We ran GGA-PBEsol on monoclinic Cd3SbCl3 [Pm, #6] and found that its effective mass of electrons is 0.17 m0.